Calculated properties

## Ga-doped polar orthorhombic Hf0.5Zr0.5O2 (Pca2₁) with Ga on 6.25% of cation sites and charge-compensating vacancies on 1.56% of O sites, (001) film at +1% biaxial strain, one quasi-random Hf15Zr15Ga2O63 cell
r²SCAN+rVV10 results
effective coordination number of O: 3.3
mean bond length of O: 2.126 Å

## polar orthorhombic Hf0.5Zr0.5O2 with both Ge substitution (6.25% of cation sites) and uncompensated O-site vacancies (1.56% of O sites), stress-free, one quasi-random Hf15Zr15Ge2O63 cell
r²SCAN+rVV10 results
effective coordination number of O: 3.3
mean bond length of O: 2.118 Å

## Sc- and V-codoped o-ZrO2 (Pca2₁), Sc at 9.38% and V at 9.38% of the cation sublattice, stress-free, one quasi-random Zr26Sc3V3O64 cell
r²SCAN+rVV10 results
effective coordination number of O: 3.1
mean bond length of O: 2.083 Å

## oxygen-doped wurtzite Al0.75Sc0.25N (6.25% of the anion sites) with 2.08% compensating cation vacancies, (0001) film at -1% biaxial strain, one quasi-random Al35Sc12N45O3 cell
r²SCAN+rVV10 results
effective coordination number of O: 2.8
mean bond length of O: 1.869 Å

## P21/c ZrO2 with 3.12% of the cations replaced by Sc and 3.12% by V, stress-free, one quasi-random Zr30ScVO64 cell
r²SCAN+rVV10 results
effective coordination number of O: 3.3
mean bond length of O: 2.123 Å

## antipolar orthorhombic (Pbca) HfO2 co-doped with 6.25 cat.% Al and 6.25 cat.% Nb, stress-free, one quasi-random Hf28Al2Nb2O64 cell
r²SCAN+rVV10 results
effective coordination number of O: 3.4
mean bond length of O: 2.111 Å

## Hf0.5Zr0.5O2 with the monoclinic P21/c structure and 12.5% cationic substitution by Sn, stress-free, one quasi-random Hf14Zr14Sn4O64 cell
r²SCAN+rVV10 results
effective coordination number of O: 3.4
mean bond length of O: 2.132 Å

## monoclinic (P21/c) HfO2 with Al on 12.5% of the cation sites, Ce on 6.25% of the cation sites and compensating vacancies on 3.12% of the O sites, stress-free, one quasi-random Hf26Al4Ce2O62 cell
r²SCAN+rVV10 results
effective coordination number of O: 3.2
mean bond length of O: 2.086 Å

## co-substituted orthorhombic HfO2 (space group Pbcn, No. 60) with cation-site occupancies of 3.12% Al and 3.12% Sc and 1.56% of the O sublattice unoccupied to balance the charge, stress-free, one quasi-random Hf30AlScO63 cell
r²SCAN+rVV10 results
effective coordination number of O: 2.9
mean bond length of O: 2.070 Å

## tetragonal (P42/nmc) Hf0.5Zr0.5O2 with Mg on 6.25% of the cation sites and compensating vacancies on 3.12% of the O sites, stress-free, one quasi-random Hf15Zr15Mg2O62 cell
r²SCAN+rVV10 results
effective coordination number of O: 3.4
mean bond length of O: 2.139 Å

## monoclinic Hf0.5Zr0.5O2, space group P21/c, doped with yttrium (6.25% of cation sites) and containing 1.56% compensating oxygen vacancies, clamped to the polar phase's (001) plane at +2% biaxial strain, in its own lowest orientation, one quasi-random Hf15Zr15Y2O63 cell
r²SCAN+rVV10 results
effective coordination number of O: 3.4
mean bond length of O: 2.136 Å

## antipolar orthorhombic (Pbca) ZrO2 co-doped with 6.25 cat.% Y and 6.25 cat.% Nb, clamped to the polar phase's (001) plane at -2% biaxial strain, in its own lowest orientation, one quasi-random Zr28Y2Nb2O64 cell
r²SCAN+rVV10 results
effective coordination number of O: 3.4
mean bond length of O: 2.143 Å

## Hf0.5Zr0.5O2 + 18.8 at.% Sc (cation basis), orthorhombic Pbca, antipolar, with 4.69% of O sites empty to balance the dopant charge, stress-free, one quasi-random Hf13Zr13Sc6O61 cell
r²SCAN+rVV10 results
effective coordination number of O: 3.5
mean bond length of O: 2.136 Å

## Sr-doped polar orthorhombic Hf0.5Zr0.5O2 (Pca2₁) with Sr on 3.12% of cation sites and charge-compensating vacancies on 1.56% of O sites, (111) film at -1% biaxial strain, one quasi-random Zr16Hf15SrO63 cell
r²SCAN+rVV10 results
effective coordination number of O: 3.4
mean bond length of O: 2.130 Å

## tetragonal (P42/nmc) Hf0.5Zr0.5O2 doped with W on 6.25% of the cation sites and charge-compensating vacancies on 3.12% of the cation sites, stress-free, one quasi-random Zr15Hf14W2O64 cell
r²SCAN+rVV10 results
remark: the tetragonal cell is distorted, and is tetragonal only on average
effective coordination number of O: 3.0
mean bond length of O: 2.103 Å

## charge-compensated Gd-doped tetragonal Hf0.5Zr0.5O2 (P42/nmc) with Gd on 6.25% of cation sites and vacancies on 1.56% of O sites, clamped to the polar phase's (111) plane at -3% biaxial strain, in its own lowest orientation, one quasi-random Hf15Zr15Gd2O63 cell
r²SCAN+rVV10 results
remark: the tetragonal cell is distorted, and is tetragonal only on average
effective coordination number of O: 3.3
mean bond length of O: 2.140 Å

## tetragonal (P42/nmc) Hf0.5Zr0.5O2 with Lu on 18.8% of the cation sites and compensating vacancies on 4.69% of the O sites, stress-free, one quasi-random Hf13Zr13Lu6O61 cell
r²SCAN+rVV10 results
remark: nearer to cubic than to tetragonal
effective coordination number of O: 3.6
mean bond length of O: 2.169 Å

## ZnO (wurtzite), Li content 8.33% and Sc content 8.33% of cation sites, stress-free, one quasi-random Zn40Li4Sc4O48 cell
r²SCAN+rVV10 results
effective coordination number of O: 4.0
mean bond length of O: 1.971 Å

## non-polar orthorhombic (Pbcn) Hf0.5Zr0.5O2 with Te on 6.25% of the cation sites, stress-free, one quasi-random Hf15Zr15Te2O64 cell
r²SCAN+rVV10 results
effective coordination number of O: 2.9
mean bond length of O: 2.092 Å

## Hf0.5Zr0.5O2, tetragonal, S.G. P42/nmc, 18.8% of cation sites occupied by Si, stress-free, one quasi-random Hf13Zr13Si6O64 cell
r²SCAN+rVV10 results
remark: the tetragonal cell is distorted, and is tetragonal only on average
effective coordination number of O: 2.4
mean bond length of O: 1.956 Å

## P21/c ZrO2 with 9.38% of the cations replaced by Y and 9.38% by V, stress-free, one quasi-random Zr26Y3V3O64 cell
r²SCAN+rVV10 results
effective coordination number of O: 3.0
mean bond length of O: 2.087 Å

## Hf0.5Zr0.5O2:(Nb,N) in the polar Pca2₁ phase, 6.25% cation-site Nb and 3.12% anion-site N, stress-free, one quasi-random Hf15Zr15Nb2O62N2 cell
r²SCAN+rVV10 results
effective coordination number of O: 3.4
mean bond length of O: 2.133 Å
effective coordination number of N: 3.3
mean bond length of N: 2.082 Å

## layered hexagonal Al0.75Sc0.25N held planar, containing substitutional oxygen on 12.5% of anion sites compensated by vacancies on 4.17% of cation sites, stress-free, one quasi-random Al34Sc12N42O6 cell
r²SCAN+rVV10 results
effective coordination number of O: 3.5
mean bond length of O: 1.949 Å

## tetragonal (P42/nmc) ZrO2 with Y on 6.25% of the cation sites, Ce on 3.12% of the cation sites and compensating vacancies on 1.56% of the O sites, stress-free, one quasi-random Zr29Y2CeO63 cell
r²SCAN+rVV10 results
effective coordination number of O: 3.4
mean bond length of O: 2.171 Å